Computed values

Calculations on W2BC2 (Imm2) with r²SCAN yield a cell volume per atom of 9.4 A^3/atom.